According to r2SCAN, P substituting for O in AuOCl (R-3) (1 in 12) has a substitution energy of 0.87 eV.
According to PBEsol, N replacing C in RuU2C2 (No. 139) (site fraction 1/10) has a length of lattice vector a of 3.398 Å, a lattice constant c of 12.29 Å, a mean distance between the dopant and its 6 nearest neighbours of 2.343 Å and a ΔV/V (per-atom volumes) of -0.134 %.
At the r2SCAN level, La2Cu2O5 (C2/m) shows a length of lattice vector a of 13.10 Å, a lattice constant b of 4.038 Å, a lattice constant c of 5.089 Å, a crystal density of 6.377 g cm⁻³, a mean NN distance of 2.023 Å and a ∠(a, c) of the conventional cell of 110.3 degrees.
According to PET-OMAD-S (machine-learned potential), Sb replacing Si (site 2 of 2) in BeMgSi2As4 (No. 82) (site fraction 1/16) has a substitution energy of 0.83 eV.
At the optPBE-vdW level, Ag2Ga2S3O (C2) (remark: doubtful: it includes the strain energy of another functional's geometry) shows an alloy formation enthalpy from the I-42d parent compounds AgGaS2 and AgGaO2 of 26.20 meV per atom.
According to PET-MAD-S 1.6 (machine-learned potential), neutral Si on the Sn site in GeSi3C3Sn (No. 5) (32 atoms per supercell, pure elements as reference) has a formation energy E_f of -1.08 eV.
According to PBEsol, a thin (010)-oriented layer of Ag6Au2Sb (around 13 Å in thickness, indices relative to the ordered structure's axes, outermost Ag exchanged for Cd) has a theoretical VBM–CBM gap of 0.00 eV.
At the PET-OMat-S (machine-learned potential) level, Pb replacing Si in TiSi2 (No. 153) (site fraction 1/18) shows a substitution energy of 2.44 eV.